ωB97X-D3(BJ) run on conversion of gaseous Nb((CH₃)₃CN)(N(CH₃)₂)3 and NH₃ into gaseous Nb((CH₃)₃CNH)(N(CH₃)₂)3(NH₂) via addition finished: Hirshfeld charge on Nb in the product = 0.85 e
harmonic transition-state theory on optB88-vdW//rev-vdW-DF2 run on CCHC(C)CH(C)O(a) → CCHC(C)CHO(a) + C(a) on the ruthenium (10-11) surface (remark: the same calculation in rev-vdW-DF2 missed its lab check on barriers) finished: log10 of the forward rate constant in s⁻¹ at 200 °C = 8.7, log10 of the forward rate constant in s⁻¹ at 300 °C = 9.5, log10 of the forward rate constant in s⁻¹ at 400 °C = 10.1, lg(k_rev/s⁻¹) at 300 °C, site-normalised, unit coverages = -0.8
rev-vdW-DF2 run on Ni/Si-terminated NiSi(111) with adsorbed CNH₂ finished: smallest bond length between C of the adsorbate and Si of the surface = 1.86 Å, smallest bond length between C of the adsorbate and Ni of the surface = 2.09 Å, smallest bond length between N of the adsorbate and Si of the surface = 1.98 Å, d_C–N of the adsorbed species = 1.50 Å, maximum N–H bond distance in the adsorbate = 1.04 Å
hybrid DFT (HSE06) run on cubic boron arsenide, Fe interstitial defect (Feᵢ) (remark: a lower state may be missing; this method missed its lab check on levels) finished: emission FWHM at 300 K for electron capture in charge state +1 = 0.19 eV
hybrid DFT (HSE06) run on 2H-MoS2 (space group P63/mmc), F on S's site (remark: this method missed its lab check on levels) finished: emission FWHM at 300 K for electron capture in charge state +1 = 0.33 eV
hybrid DFT (HSE06) run on baddeleyite-type hafnium oxide, Co at the Hf position (CoHf), charge +2, spin 3/2, about C1 symmetry, nucleus: Co with 6 O at 1.84 to 1.97 Å, part of the defect and with the most spin (remark: not checked against measurements; a lower, rearranged state exists; the ground state is unsure) finished: CQ(⁵⁹Co) = -151 MHz, nuclear quadrupole coupling asymmetry η = 0.09
LAK on r²SCAN geometries run on amorphous InGaZnO4 of low density (5.53 g/cm³), O atom (neighbours Ga at 1.82 Å (which has 3 O), Zn at 1.89 Å (4 O), Zn at 1.97 Å (4 O); 3.32 Å from the defect) at an O vacancy (charge +1; the missing O was bonded to 2 In and 1 Ga; nearest metals In at 2.0 Å, Ga at 2.0 Å, In at 2.7 Å, Ga at 2.9 Å and Zn at 3.3 Å) (remark: a learned potential made the glass; this form is never the stable one in HSE06) finished: atomic s spin population ρs in the PAW sphere = 0.005 electrons, p-electron spin moment of the atom within its PAW sphere = 0.067 electrons
HSE06 (partly with r²SCAN force constants) + T-matrix and Boltzmann transport run on sapphire (alumina), H interstitial defect (Hᵢ), charge state +1, free-carrier scattering neglected, defect concentration 1 × 10²⁰ cm⁻³, directionally averaged (remark: the same calculation in r2SCAN missed its lab check on dopants that give free carriers; the defect's scattering is probably a little low) finished: lattice thermal conductivity at 300 K with defect scattering from force-constant changes only (defect mass neglected) = 34.6 W m-1 K-1
HSE06 (partly with r²SCAN force constants) + T-matrix and Boltzmann transport run on cubic diamond (carbon), Br at a substitutional site (BrC), charge state +1, free-carrier scattering neglected (remark: the same calculation in r2SCAN missed its lab check on dopants that give free carriers; rough, as it's largely extrapolated to long waves; from a small supercell, whose images affect the defect strongly; the force constants are rough) finished: phononic thermal conductivity at 300 K with 1 × 10²¹ defects per cubic centimetre = 126 W m-1 K-1
RPBE-D3//r²SCAN+rVV10 run on C2H4 adsorbed on Si(100)-(2×1), with one OH and one H on each dimer, and every OH on the same side of the row, coverage 0.85 per nm², reacted: 2 of its C on 1 Si, inserted into a surface bond, and in the surface 1 Si-Si bond opened (remark: not checked against measurements; other products may be lower) finished: energy of reactive adsorption from the gas phase, negative for exothermic adsorption = -1.07 eV
transition-state theory on ωB97M-V//r²SCAN+rVV10 run on a-SiO₂ (4.1 OH/nm²), reaction [C2H3O2]* + Ru(chd)(CO)3 → [C2H3O2]Ru(chd)(CO)2* + CO (Ru(chd)(CO)3 = tricarbonyl(1,3-cyclohexadiene)ruthenium) at a full inhibitor layer of acetic acid (bound by AcOH + OH* → C2H3O2* + H2O; 3.4 per nm²), less one molecule per cell,, A = 1.45 nm², P = 10 Pa (remark: not checked against measurements; from a constrained structure, not a true saddle; one patch of a glass that a learned potential made; the slab has a lower form; with estimated vibrations) finished: log10 of the net turnover frequency in s⁻¹ at 150 °C, neglecting competing reactions = -11.9, log10 of the net turnover frequency in s⁻¹ at 250 °C, neglecting competing reactions = -9.6, log10 of the net turnover frequency in s⁻¹ at 350 °C, neglecting competing reactions = -8.0
DFT (r2SCAN) run on polar orthorhombic zirconia, Cl at the O position (ClO), substitutional site 4a, first coordination shell 3 × Zr and 1 × O, average site-to-neighbour distance 2.23 Å (remark: this charge state isn't settled) finished: minimum Cl–Zr interatomic distance in charge state -3 = 2.42 Å, magnitude of the Cl displacement from its lattice site for defect charge -3 = 0.26 Å
PBEsol on rescaled r²SCAN geometries run on cubic ruthenium aluminide (space group #221), freestanding (110) thin film (t = 1.9 nm), 9 ML, T = 300 K, I ∥ [001] (remark: not checked against measurements; functionals differ widely on its moments) finished: ballistic conductance per unit width at E − EF = -0.2 eV = 29.6 G₀/nm, ballistic conductance per unit width at E − EF = -0.1 eV = 29.6 G₀/nm, ballistic conductance per unit width at E − EF = +0.1 eV = 28.5 G₀/nm, ballistic conductance per unit width at E − EF = +0.2 eV = 24.5 G₀/nm
BEEF-vdW + harmonic transition-state theory on rescaled rev-vdW-DF2 geometries and vibrations run on inward oxygen diffusion at TiSi₂(111) (C54 phase, Si-terminated), axes a < b < c, the most weakly bound atom of an adsorbed layer of 10.3 O atoms/nm² (7 per cell), with the others left on the surface, from its most stable site up to 2.15 Å deep to that 2.15 to 4.3 Å deep (remark: not checked against measurements; the clean surface is partly reconstructed; metastable, as a structure with another adatom moved lies lower; rough, as the saddle is mainly a motion of other atoms) finished: log10 k (k in s⁻¹) at 200 °C = -6.9, log10 k (k in s⁻¹) at 300 °C = -3.4, log10 k (k in s⁻¹) at 400 °C = -1.0
hybrid DFT (HSE06) run on 3C-gallium phosphide, Ga self-interstitial (Gaᵢ), charge 0, spin 1/2, about Cs symmetry, nucleus: P with 5 Ga at 2.37 to 2.62 Å, 2.43 Å from the atom with the most spin, mean of 2 alike (remark: this charge is never the stable one; the state is in doubt) finished: net unpaired spin inside the atomic Voronoi polyhedron = 0.038 electrons, s contribution to the site's PAW-sphere spin magnetisation = 0.008 electrons, atomic p spin population ρp (PAW sphere) = 0.011 electrons, d contribution to the site's PAW-sphere spin magnetisation = 0.003 electrons
DFT (r2SCAN) run on In at an Ta site in a-Ta₅₀Si₂₀N₃₀, avg. over sites (remark: a learned potential made the glass) finished: Bader charge on the In atom = 0.52 e, atoms-in-molecules (AIM) volume of In = 16.4 Å³, In magmom = 0.0 Bohr magnetons, d_min(In–X), X = any neighbouring atom = 2.29 Å
PBEsol on r²SCAN geometries run on trigonal divanadium nitride (space group #162), Cu at the vanadium position (Cu_V), chemical-potential range limited by precipitation of the pure elements or by vacancies forming spontaneously, without other compounds as competing phases (remark: not checked against measurements) finished: solution energy of Cu under V-rich conditions, relative to bulk Cu = 2.81 eV, solution energy of Cu under N-rich conditions, relative to bulk Cu = 1.12 eV
harmonic transition-state theory on optB88-vdW//rev-vdW-DF2 run on elementary step CCNC* → C2* + CN* on CoAl(110) with mixed Al/Co termination (remark: the same calculation in rev-vdW-DF2 missed its lab check on barriers) finished: log10 of the forward rate constant in s⁻¹ at 200 °C = 5.3, log10 of the forward rate constant in s⁻¹ at 300 °C = 6.5, log10 of the forward rate constant in s⁻¹ at 400 °C = 7.4
DFT (r2SCAN) run on cubic germanium (space group #227), (110) biaxial tension, equal in-plane strains, zero out-of-plane normal stress finished: lowest normal-mode frequency of a small supercell at biaxial strain ε = 14% (centre-of-mass translations omitted, negative for an unstable mode) = 1.88 THz
r²SCAN+rVV10 run on β-Si₃N₄(0001) slab capped with 6.0 OH/nm² and 6.0 NH/nm², etch step (*N)SiF3 + HF(g) + NH3(g) → *NH + NH3(g) + SiF4(g) (HF breaking the last Si-N back bond, with NH3 as the proton's relay; once the site has reacted with 2 HF), lateral cell size: 1.50 nm² (remark: not checked against measurements; a lower adsorbed state, with the proton already passed, may exist; a proton is already shared or passed in the adsorbed state; the surface is metastable, as it has a lower form) finished: pre-reaction coadsorption energy of the two molecules (negative values indicate binding) = -1.65 eV
DFT (PBEsol) run on orthorhombic In₂IrLa (space group #63), r2SCAN-optimized geometry with lattice parameters a < c < b finished: (ρ₀λ)_a, constant mean free path = 19.1 ×10⁻¹⁶ Ω m², b-axis ρ₀λ figure of merit in the constant-mean-free-path approximation = 20.4 ×10⁻¹⁶ Ω m², ρ₀λ product along c (constant mean free path approximation) = 15.8 ×10⁻¹⁶ Ω m², resistivity × mean free path (constant MFP, based on direction-averaged conductivity) = 18.2 ×10⁻¹⁶ Ω m²
r²SCAN+rVV10 run on polar orthorhombic (Pca21) ZrO₂ with Ti on 25% of the cation sites, stress-free, one Zr₂₄Ti₈O₆₄ SQS, monodomain, 1 = long axis, 3 = polarization direction with fluorite as the nonpolar reference (remark: not checked against measurements) finished: stiffness tensor element c11 = 108 GPa, stiffness tensor element c22 = 322 GPa, stiffness tensor element c33 = 312 GPa, stiffness tensor element c23 = 85 GPa, stiffness tensor element c13 = -12 GPa, stiffness tensor element c12 = 26 GPa
rev-vdW-DF2 run on reaction CuI* + H* → Cu* + HI* on Al-terminated θ-CuAl2(001) (remark: this method puts whole depositions too far uphill; the surface itself rearranges) finished: ΔrE for separately adsorbed species = 1.69 eV
scalar-relativistic MP2 run on free pair of neutral nitrogen and rhodium atoms, lowest-energy state found, zero impact parameter, as a function of c.m. collision energy (remark: not checked against measurements; far from CCSD(T), as second order isn't enough) finished: turning-point distance for a collision energy of 1 eV = 1.251 Å, turning-point distance for a collision energy of 3 eV = 1.216 Å